Computed values

Compound	Symmetry	System	Method	Result
IrMn5(131)	No. 65	outermost layer IrMn5, subsurface IrMn5	DFT (r2SCAN)	surface energy 1.79 J/m2
ZrSr6O8	No. 225	Sr_i migration, ion charge: 2, path: the easiest	HSE06 on a learned potential's paths	migration barrier 2.86 eV